Simulation summary

formula & symmetry & system & method & result \\
\hline
cubic Ru$_{3}$Rh & Pm-3m & +3% biaxial strain in the (110) plane & PET-MAD-S 1.6 (machine-learned potential) & energy relative to the unstrained cell 40.23 meV/atom; mean in-plane stress, positive in tension 15.04 GPa \\
Ga2PAs & P3m1 & +4.5% shear strain between [11-20] and [1-100] & PET-OMat-S+D3(BJ) (machine-learned potential) & energy relative to the unstrained cell 5.720 meV/atom; shear stress 1.933 GPa \\
trigonal In$_{2}$CrO$_{6}$ & P-31m & -1.5% uniaxial strain along [0001] & PBEsol & energy relative to the unstrained cell 1.636 meV/atom; uniaxial stress, positive in tension -2.895 GPa \\
monoclinic MgCd$_{7}$Se$_{3}$Te$_{5}$ & Cm & +1% uniaxial strain along [010] & PET-OMAD-S (machine-learned potential) & energy relative to the unstrained cell 0.367 meV/atom; uniaxial stress, positive in tension 0.365 GPa \\
Ti2SnMoS8 & C2/m & +1.8% shear strain between [010] and [100] & PET-MAD-S 1.6 (machine-learned potential) & energy relative to the unstrained cell 0.755 meV/atom; shear stress 0.641 GPa \\
trigonal CdZn$_{5}$S$_{6}$ & P3m1 & +1.5% biaxial strain in the (0001) plane & Stillinger-Weber (force field) & energy relative to the unstrained cell 3.641 meV/atom; mean in-plane stress, positive in tension 1.971 GPa \\
hcp Co & - & -1.2% biaxial strain in the (0001) plane & MEAM (force field) & energy relative to the unstrained cell 3.866 meV/atom; mean in-plane stress, positive in tension -4.786 GPa \\
cubic Li$_{3}$Bi & - & -2.25% uniaxial strain along [111] & PET-OMat-S (machine-learned potential) & energy relative to the unstrained cell 2.460 meV/atom; uniaxial stress, positive in tension -1.913 GPa \\
trigonal InGa$_{3}$TeSe$_{3}$ & P3m1 & +1.5% biaxial strain in the (0001) plane & r2SCAN+rVV10 & energy relative to the unstrained cell 3.839 meV/atom; mean in-plane stress, positive in tension 1.470 GPa \\
monoclinic BiSb$_{3}$Te$_{6}$ & Cm & +1.2% biaxial strain in the (100) plane & PBE+D3(BJ) & energy relative to the unstrained cell 1.907 meV/atom; mean in-plane stress, positive in tension 0.788 GPa \\
Zn6GaAl3O12 & Cm & +2% biaxial strain in the (001) plane & SevenNet-l3i5 (machine-learned potential) & energy relative to the unstrained cell 5.844 meV/atom; mean in-plane stress, positive in tension 4.245 GPa \\
monoclinic ZnSnO$_{3}$ & P2/c & -2% biaxial strain in the (001) plane & r2SCAN & energy relative to the unstrained cell 7.387 meV/atom; mean in-plane stress, positive in tension -5.463 GPa \\
rhombohedral Cd$_{5}$S$_{4}$Te & R3m & -0.75% uniaxial strain along [0001] & PBEsol & energy relative to the unstrained cell 0.361 meV/atom; uniaxial stress, positive in tension -0.483 GPa \\
orthorhombic Ce$_{2}$Al$_{2}$GeSi & Imm2 & +2% uniaxial strain along [001] & MACE-MPA-0 (machine-learned potential) & energy relative to the unstrained cell 3.603 meV/atom; uniaxial stress, positive in tension 2.608 GPa \\
h-BN & P6$_{3}$/mmc & +3.38% shear strain between [11-20] and [1-100] & GFN1-xTB (tight binding) & energy relative to the unstrained cell 9.882 meV/atom; shear stress 10.20 GPa \\
BaSrTi2O6 & Fm-3m & +3% biaxial strain in the (001) plane & MACE-MPA-0+D3(BJ) (machine-learned potential) & energy relative to the unstrained cell 22.29 meV/atom; mean in-plane stress, positive in tension 9.000 GPa \\